DFT results

formula; space group; system; theory; computed band gap [eV]; experiment
RuGa2; Fddd; biaxial ε∥ = -1%, (100) plane; HSE06; 0.66; unstrained RuGa2 (Fddd): optical gap = 0.85 eV (298 K)
K3ScNb2O8; P-3m1; -; HSE06; 5.59; -
baddeleyite-type TiO2; P2_1/c; strained +1.5% in shear between [100] and [010]; HSE06; 3.84; TiO2 (TiO2(B)): band gap = 3.0 eV (n-type)
Mg3BN3; P4/mmm; -; r2SCAN+SOC; 0.66; -
Ga3AlP3Sb; Amm2; lattice parameters set to Ga3AlP3As values; HSE06; 1.05; -
Cd2SnSiAsSb3; P1; -; evGW0@r2SCAN; 0.48; -
BaAg2SiS2Te2; C2; +1.6% biaxial strain in the (001) plane; PBEsol; 0.51; -
Mo2SnS6; P-3m1; lattice parameters set to Hf2SnS6 values; HSE06; 0.00; -
HgTe; P4_2/mnm; biaxial ε∥ = +1.5%, (001) plane; HSE06; 0.00; unstrained HgTe (zincblende, F-43m): band gap = 0.0 eV (298 K, zero-gap, direct)
In2SbGaAlAs5; Cm; +4.5% [001] uniaxial strain; B1WC; 0.73; -
PbHgTe2; Pmn2_1; P = 1 GPa; HSE06; 0.56; -
HfOsP; P-62m; lattice parameters set to TiOsP values; HSEsol; 0.00; unstrained HfOsP (Fe2P type, P-62m): band gap = 0 eV (a metal, no gap)